According to r2SCAN on r2SCAN+rVV10 geometries, a surface Mo atom (bonded to 10 Mo, and to 2 N of the adsorbate; level with the adsorbate-free surface's top heavy atom; one of 2 alike) beside intact adsorbed N2 on adsorbate-free Mo(110) (surface coverage 0.89 nm⁻²) has a Bader charge of Mo (ground state) of 0.32 e and a Bader charge of Mo (with the core hole, counting its charge) of -0.11 e. According to r2SCAN on r2SCAN+rVV10 geometries, a Mo atom (bonded to 2 O and 2 Cl, and to O of the surface) of intact adsorbed MoO2Cl2 on Si0.5Ge0.5(100), with OH on each dimer's Si and H on its Ge, on alternate sides of the row (coverage 0.82 per nm²) (remark: one random arrangement of the alloy; at best metastable, as a reacted form is lower) has a Bader charge of Mo (ground state) of 2.48 e. At the r2SCAN+rVV10 level, one Mo atom on free-standing pristine graphene, at 6% biaxial tension (where it lands) shows a Bader charge of Mo of 0.95 e, a Hirshfeld moment of Mo of 0.00 μB, a net spin moment of 0 μB and a shortest Mo-C distance of 2.21 Å. According to r2SCAN on r2SCAN+rVV10 geometries, a Mo atom (in C10H23MoN3; bonded to 3 N, and to O of the surface) of the adsorbed product of the step O-Mo(NtBu)2(NMe2)* + O → O-Mo(NtBu)2(NMeCH2)* + OH (earlier: Mo(NtBu)2(NMe2)2 binds at O-H and loses NMe2 as HNMe2) on SiO2(101) (α-cristobalite, single SiOH: 4.9 nm⁻²) (surface coverage 0.61 nm⁻²) (remark: the product may have lower forms) has a Bader charge of Mo (ground state) of 2.12 e, a Bader charge of Mo (with the core hole, counting its charge) of 1.84 e, a local spin moment of Mo (ground state) of 0.59 μB, a local spin moment of Mo (with the core hole) of 0.69 μB and an adsorbate's gain of Bader electrons with the core hole (which overstates the charge transfer) of 0.21. According to r2SCAN meta-GGA, Mo on Al's site at the antiphase boundary on (110) in RuAl in Pm-3m (with a shift of 1/2[1-11], after sliding sideways from the ideal structure) has a Bader charge of Mo (on the site nearest the fault plane) of 0.69 e, a distance from Mo to its nearest atom (on the site nearest the fault plane) of 2.541 Å, a distance from Mo to its nearest atom (far from the fault) of 2.592 Å and a relaxation volume (far from the fault) of 3.2 Å³. According to r2SCAN meta-GGA, molybdenum on the cobalt site in cobalt silicide (CoSi2) in No. 225 has a Bader charge of Mo of -0.13 e, a magnetic moment of Mo of 0.0 μB, a relaxation volume of 10.3 Å³ and a shortest Mo-Si distance of 2.36 Å. At the r2SCAN meta-GGA level, Mo_i in amorphous Ta2O5 (for q = 0, averaged over cells with only the lowest-energy site of each counted) (remark: a learned potential made the glass) shows a Bader charge of Mo of 1.24 e and a net spin moment of 0.7 μB. At the rev-vdW-DF2 level, one Mo atom on a free-standing trigonal-prismatic (1H) TaS2 monolayer missing one S atom from its upper face (relaxed adsorption geometry, approach from above) shows a Bader charge of Mo of 0.33 e, a Hirshfeld moment of Mo of 0.00 μB, a net spin moment of 0 μB, a shortest Mo-S distance of 2.37 Å and a shortest Mo-Ta distance of 2.52 Å.